{"formula": "GeHfO8Si2", "sg": "P3", "case": "-1.6% biaxial strain in the (0001) plane", "xc": "PBEsol", "electron effective mass [mₑ]": 0.64}
{"formula": "Al5AsP4", "sg": "R-3m", "xc": "r²SCAN", "formation enthalpy [eV per atom]": -0.36}
{"formula": "Au2FeMn5N2", "sg": "I4/mmm", "xc": "HSE06", "largest local magnetic moment (spin contribution) [μB]": 3.889}
{"formula": "Al4NiRh3", "sg": "P4/mmm", "xc": "AM05", "average DOS within approximately ±0.2 eV of the Fermi level [states/eV per atom]": 0.402}
{"formula": "FeIr3Ga2", "sg": "P4/mmm", "case": "+2% biaxial strain in the (110) plane", "xc": "WC", "net spin moment [μ_B/atom]": 0.66}
{"formula": "TiZr2Cu", "sg": "P4mm", "case": "on the lattice of TiMo2Cu", "xc": "LDA", "average DOS within approximately ±0.2 eV of the Fermi level [states/eV per atom]": 0.991, "average band velocity magnitude at E_F [10⁵ m/s]": 3.285}
{"formula": "Au5Cr3", "sg": "Cmmm", "case": "-1.5% biaxial strain in the (001) plane", "xc": "PET-OMat-S (machine-learned potential)", "remark": "not the ground state", "total energy per atom referenced to zero strain [meV/atom]": 3.647, "average in-plane normal stress (+ tensile, − compressive) [GPa]": -2.378}
{"formula": "chalcopyrite silver thiogallate", "case": "+1.6% biaxial strain in the (100) plane, other dimensions held", "xc": "HSE06", "mean nearest-neighbour distance [Å]": 2.380, "shortest Ag–X distance (X in the first shell) [Å]": 2.600, "longest Ag–neighbour distance in the first coordination sphere [Å]": 2.601}